Simulation summary

Compound	Space group	System	Functional	Remark	Result	experiment
orthorhombic FeCaO3(100) slab	-	5.3 Å thick layer	PBEsol+DMFT	-	largest long-lived d-shell local moment in the paramagnetic state 3.746 Bohr magnetons; largest instantaneous d-shell magnetic moment 3.877 Bohr magnetons	-
TaNb3C2	Pmn21	neutral C vacancy (next to 4 Nb and 2 Ta), 24-atom cell	r2SCAN meta-GGA	-	density of states within about 0.4 eV of the Fermi energy 0.479 states/eV per atom	-
Au14MnMg	P4/mmm, #123	-	r2SCAN meta-GGA	-	unit-cell edge length a 5.828 Å; cell parameter along the c axis 8.178 Å	-
GaScY2N4(010) slab	C2/m, #12	6.5 Å thick layer	r2SCAN meta-GGA	-	calculated band gap 1.6 eV	-
PtS	P42/mmc, #131	B substituting for Pt, site fraction 1/16	r2SCAN meta-GGA	-	substitution energy 3.1 eV	-
ZnWO4	I41/a	-	GGA-PBEsol	-	enthalpy of formation -1.9 eV/atom	ZnWO4 (P2/c): formation enthalpy -1235 kJ/mol, or -2.134 eV/atom (298 K)
Cu7Ag	Cmmm, #65	neutral C interstitial, supercell of 32 atoms	r2SCAN meta-GGA	-	density of states within about 0.4 eV of the Fermi energy 0.291 states/eV per atom	-
AgCuTeO	P4/nmm	-	MACE-MPA-0 (machine-learned potential)	-	volume per atom 20 A^3/atom	-
HgCd4SeTe4	Imm2, #44	-	PET-MAD-S 1.6+D3(BJ) (machine-learned potential)	-	bulk modulus K 41 GPa	-
IrCo5Nb2	I4/mmm, #139	-	HSE06 hybrid DFT	-	enthalpy of formation 0.1 eV/atom	-
C40 CrSi2	-	Ca substituting for Cr, site fraction 1/9	MS-B86bl	doubtful: the moment doesn't fit the electron count, so bands are partly filled on this k-mesh	total magnetization of the cell 0.846 Bohr magnetons; largest on-site spin moment 0.284 Bohr magnetons	-
GeC	P2/m, #10	-	r²SCAN+D3(BJ)	-	calculated band gap 0.0 eV	-
In2Po5	C2/m, #12	free-standing 2D crystal, 2L	HSE06+D3	-	cleavage energy 0.3 J/m2	-
Al3Ga3ScN7	Cm, #8	-	r2SCAN meta-GGA	-	Ga–neighbour distance averaged over the 4 closest atoms 1.959 Å	-
TiAg2MgS4	I-4, #82	-	AM05	-	enthalpy of formation -0.8 eV/atom	-
InY3O	P63/mmc, #194	Se substituting for O, site fraction 1/6	r²SCAN+D3(BJ)-ATM	-	density of states within about 0.4 eV of the Fermi energy 0.805 states/eV per atom	-
In2Ga2AlN5	C2	(100) surface, 14.8 Å film	GGA-PBEsol	-	CBM depth below vacuum 5.3 eV	-
AuAgS	P21/m, #11	neutral Au monovacancy, 36-atom host supercell, chemical potentials taken from the elemental phases	r²SCAN+D3(BJ)	doubtful: it includes the strain energy of another functional's geometry	formation energy E_f 1.0 eV	-
HgFr2F2Cl2(100) slab	I4/mmm, #139	7.4 Å thick layer	HSE06 hybrid DFT	-	calculated minimum direct band gap 3.976 eV	-
Cu2Ag2Ba2Se3S	Cm, #8	-	BEEF-vdW	doubtful: the cell and its end members may not have kept one structure	mixing energy relative to BaAgCuSe2 and BaAgCuS2 in the Cmme structure 1.170 meV atom⁻¹	-
AuAlSe2	I-42d	-	r2SCAN meta-GGA	-	enthalpy of formation -0.6 eV/atom	-
Ca3Mg4	P63/m	(0001) surface, 10.9 Å film	GGA-PBEsol	-	vacuum work function 3.3 eV	-
Sr2GeO4	Ama2, #40	Y substituting for Sr (15-fold site), site fraction 1/8	HSE06 hybrid DFT	-	unit-cell edge length a 8.294 Å; lattice parameter b 9.146 Å; cell parameter along the c axis 5.839 Å; average distance from the impurity site to its closest neighbour 2.210 Å; ΔV_atom/V_atom 1.343 %	-
CaHfN2	R-3m	-	HSE06 hybrid DFT	-	calculated minimum direct band gap 2.343 eV	-